r²SCAN predicts that AlNTiV in No. 187 (using the TiTaAlN cell parameters) has a mean nearest-neighbor separation of 2.274 angstrom and a mean distance between the vanadium site and the 3 closest atoms of 2.055 angstrom.
EAM (force field) predicts that WPd2Ag in P4/mmm (-0.75% biaxial strain in the (001) plane) has a volume of 16.3 Å³ per atom.
GGA-PBEsol predicts that Ga2SbTe4 in No. 87 has a volume of 29.8 Å³ per atom.
DD-r2SCANH predicts that Li3NbSe2Te2 in No. 35 has a calculated minimum direct band gap of 3.741 eV.